Computed values

Ta$_{2}$VTe$_{6}$ (C2/m, #12) was studied in r2SCAN+rVV10, where its mean Bader charge on tantalum atoms equals 1.39 e, its mean Bader charge on vanadium atoms equals 1.09 e and its mean Bader charge on tellurium atoms equals -0.65 e.
SrAg3In2 (P63/mmc) was studied in r2SCAN, where its DOS at the Fermi level equals 0.39 per eV per atom.
Cs$_{8}$HfMo$_{6}$O$_{24}$ (C2/m, #12) was studied in r2SCAN, where its O 2p orbital occupancy per atom equals 4.8 and its centroid of the occupied O 2p PDOS (E$_{VBM}$ = 0) equals -1.57 eV.
La$_{8}$ZnGa$_{2}$ (C2/m, #12) was studied in r2SCAN, where its formation energy equals -0.32 eV atom⁻¹.